Calculated properties

C2Ti3 [P-3m1] by DFT (LDA) -> N(E) within ~0.2 eV of EF 0.599 states/eV per atom
In4LuSc3 [I4/mmm] by DFT-PBEsol -> N(E) within ~0.4 eV of EF 0.830 states/eV per atom, GH 35.76 GPa, modulus of elasticity (Hill average) 91.96 GPa, highest Γ-point phonon frequency of the simulation cell 235.8 1/cm, ScIn–LuIn mixing energy (P4/mmm endmembers as reference) 6.450 meV per atom, VRH Poisson's ratio 0.286